Crystal, Symmetry, System, Functional, Remark, Result
tetragonal Ti₂NiAl, I4/mmm, "(100) slab, 6.2 Å thick", HSE06, doubtful: it includes the strain energy of another functional's geometry, γ_surf 1.96 J/m²
trigonal In₂GaPSb₂, P3m1, "(112̄0) slab, 4.4 Å thick", r²SCAN, -, electron affinity χ 3.65 eV
Ba2MgAu, R3m, "(11-20) surface, 9.5 Å film", SCAN+rVV10, -, E_vac − EF 2.77 eV
triclinic Na₃LiWO₅, P1̄, "(001) slab, 14.1 Å thick", PET-OMAD-S (machine-learned potential), -, γ_surf 0.56 J/m²
monoclinic Fr₂Zn₂Te₃, C2/m, "(010) slab, 11.2 Å thick", PBEsol+U, doubtful: it includes the strain energy of another functional's geometry, γ_surf 0.18 J/m²
In2TeSe, Cm, "sheet, 4 layers", r2SCAN+D3(BJ), -, theoretical band-gap energy 1.09 eV
rhombohedral Al, R3̄m, "(112̄0) slab, 11.4 Å thick", r²SCAN, doubtful, density of states within about 0.2 eV of the Fermi energy 0.364 states/eV per atom
orthorhombic CsO4I, Pnma, "(001) surface, 7.2 Å film", HSE06, -, γ_surf 0.09 J/m²